Pt5Al3 (space group Pbam, no. 55), nickel atom occupying an aluminum lattice site (next to 2 Al and 10 Pt), 1 out of 12
functional: HSE06
substitution energy: 2.2 eV

Ru2PtAg (11-20) (space group R3m, no. 160), 5.4-Å-thick slab
functional: r2SCAN
mean distance to the nearest neighbour: 2.582 Å
distance between the film's outermost nuclei: 4.332 Å
shortest distance between two atoms: 2.467 Å

CdGa2Se2Te2 (space group P1, no. 1), neutral gallium vacancy (site 2 of 2), periodic cell with 35 atoms
functional: PBEsol
calculated gap between filled and empty levels: 0.015 eV

CoNi3 (space group R-3m), (10-10) surface, 5.6 Å film
functional: MEAM (force field)
surface energy: 1.9 J/m²

BaOsO3 (space group Pm-3m, no. 221), neutral barium vacancy, relative to the pure elements, supercell of 35 atoms
functional: r2SCAN
formation energy: 5.3 eV

Ti2TaMo2 (space group R-3m), neutral Mo-on-Ta antisite, 35-atom cell
functional: BEEF-vdW
density of states within about 0.4 eV of the Fermi level: 1.136 states/eV per atom

Sc15RuN16 (space group Im-3m, no. 229)
functional: TASK
density of states within about 0.4 eV of the Fermi level: 0.144 states/eV per atom
spin polarisation near the Fermi level: -69.09 %
largest spin moment on one atom: 0.706 μB

ScGe2TaO8 (space group I-4, no. 82), molybdenum atom occupying a tantalum lattice site, 1 out of 4
functional: HSE06
substitution energy: 4.5 eV